Q: What does r2SCAN+rVV10 give for a gain peak (mostly the O-H stretch of hydrogen-bonded OH bonded to Si; the higher in wavenumber of 2 such) in the infrared difference spectrum (after less before, reacting groups only, field normal to the surface, 20 cm-1 line width) of the step O-HfCl3* + HCOOH → O-HfCl2(O2CH)* + HCl (earlier: HfCl4 binds at O-H and loses Cl as HCl) on α-cristobalite SiO2(101) with 4.9 single silanols per nm² (1.6 nm² cell) (remark: not checked against measurements; the product may have lower forms)?
A: The IR intensity gained per cell (single-line equivalent at equal height) is 150 km/mol.